DFT results

PBEsol gives perovskite SrTiO3 with 4 Ca for Sr in 8 formula units (one quasi-random cell, (110) film at -2% biaxial strain, space group Pm, pseudocubic axes a ≤ b) (remark: not checked against measurements; the perovskite cell's tilts and polarity may come from its cation order; for one orientation of the dopants; omits the quantum motion that keeps real SrTiO3 non-polar; includes local shifts around the defects) a site-averaged Ti polar displacement δ<sub>a</sub> of 0.028 Å, an average polar displacement of Ti along b of 0.141 Å and an average polar displacement of Ti along c of 0.000 Å.
r2SCAN+rVV10 gives Sr-substituted anatase TiO<sub>2</sub> with 1 Sr on the Ti sublattice and 1 vacancy on the O sublattice per 8 f.u. (lowest-energy config. found, stress σ = 0, s.g. P1, ideal anatase axes a ≤ b) (remark: not checked against measurements; the anatase cell is probably only metastable; the anatase cell is partly reconstructed; includes local shifts around the defects) a site-averaged Ti polar displacement δ<sub>a</sub> of 0.084 Å, an average polar displacement of Ti along b of 0.098 Å, an average polar displacement of Ti along c of 0.159 Å and an ionic contribution to the polarization based on formal charges of 30.8 μC/cm2.
PBEsol predicts that Ca-substituted Ruddlesden-Popper Sr<sub>4</sub>Ti<sub>3</sub>O<sub>10</sub> (4 Ca on Sr sites per 2 f.u.) (lowest arrangement found, stress-free, space group Aea2, the ideal Ruddlesden-Popper cell's axes a ≤ b) (remark: not checked against measurements; the Ruddlesden-Popper cell can't hold tilts that may lower it; includes local shifts around the defects) has a site-averaged Ti polar displacement δ<sub>a</sub> of 0.053 Å, an average polar displacement of Ti along b of 0.053 Å and an average polar displacement of Ti along c of 0.000 Å.
r2SCAN+rVV10 gives a rutile TiO<sub>2</sub> supercell (8 formula units) containing 1 oxygen vacancy and 2 Sc substituting for Ti (lowest-energy configuration found, (001) film under -2% biaxial strain, space group Imm2, ideal rutile axes with a ≤ b) (remark: not checked against measurements; undoped rutile TiO2 comes out much too soft; includes local shifts around the defects) a site-averaged Ti polar displacement δ<sub>a</sub> of 0.049 Å, an average polar displacement of Ti along b of 0.049 Å, an average polar displacement of Ti along c of 0.000 Å and an ionic contribution to the polarization based on formal charges of 7.3 μC/cm2.
LDA gives an anatase TiO<sub>2</sub> supercell of 8 formula units with 2 Ga and 2 Sb substituting for Ti (lowest-energy config. found, stress σ = 0, s.g. P2, ideal anatase axes a ≤ b) (remark: not checked against measurements; includes local shifts around the defects) a site-averaged Ti polar displacement δ<sub>a</sub> of 0.030 Å, an average polar displacement of Ti along b of 0.030 Å, an average polar displacement of Ti along c of 0.000 Å and an ionic contribution to the polarization based on formal charges of 1.8 μC/cm2.
PBEsol gives In-doped rutile TiO<sub>2</sub> with 1 In replacing Ti and 1 interstitial Li per 8 formula units (lowest-energy configuration found, relaxed to zero stress, space group P1, parent rutile axes with a ≤ b) (remark: not checked against measurements; functionals disagree on how polar it is; undoped rutile TiO2 comes out much too soft; includes local shifts around the defects) a site-averaged Ti polar displacement δ<sub>a</sub> of 0.026 Å, an average polar displacement of Ti along b of 0.045 Å and an average polar displacement of Ti along c of 0.017 Å.
LDA predicts that a rutile TiO<sub>2</sub> supercell (8 formula units) containing 1 oxygen vacancy and 2 Al substituting for Ti (lowest arrangement found, (100) film clamped to the lattice of RuO2, space group Cm, the ideal rutile cell's axes) (remark: not checked against measurements; functionals give different space groups; undoped rutile TiO2 comes out much too soft; includes local shifts around the defects) has a site-averaged Ti polar displacement δ<sub>a</sub> of 0.035 Å, an average polar displacement of Ti along b of 0.035 Å and an average polar displacement of Ti along c of 0.096 Å.
LDA predicts that PbTiO<sub>3</sub> with the perovskite structure (equilibrium P4mm lattice, pseudocubic axes a, b, c from shortest to longest) (remark: not checked against measurements; functionals give different forms of the perovskite cell) has a site-averaged Ti polar displacement δ<sub>a</sub> of 0.000 Å, an average polar displacement of Ti along b of 0.000 Å and an average polar displacement of Ti along c of 0.276 Å.